With DFT (r2SCAN), we obtain for an O atom (neighbours Zn at 1.90 Å (which has 4 O), Zn at 1.95 Å (4 O), In at 2.09 Å (5 O), Zn at 2.09 Å (5 O); 3.29 Å from the defect) at an O vacancy (charge 0; the missing O was bonded to 1 In, 1 Ga and 1 Zn; nearest metals Ga at 1.6 Å, In at 2.4 Å, Zn at 2.5 Å, Zn at 2.8 Å and In at 3.0 Å) in a-InGaZnO4 (cooling rate 270 K/ps) (remark: not checked against measurements; a learned potential made the glass; it may ionize in a larger cell; with the core hole its sign may differ) an initial-state oxygen 1s core-electron binding energy minus its mean value in the film without defects of -0.31 eV and an O 1s BE shift (initial state only, same atom, defective minus pristine) of 0.18 eV.